Simulation summary

Task: estimate the DFT-r2SCAN result for Pd12O6BrCl11 [No. 5].
Answer: shear modulus 13 GPa and Young's modulus 37 GPa

Task: estimate the r2SCAN+rVV10 result for LiAgGa2Te4 [No. 121].
Answer: density 5.38 g/cm3, E_compound − E_competing phases 26 meV/atom and crystal binding energy relative to isolated atoms 3.09 eV per atom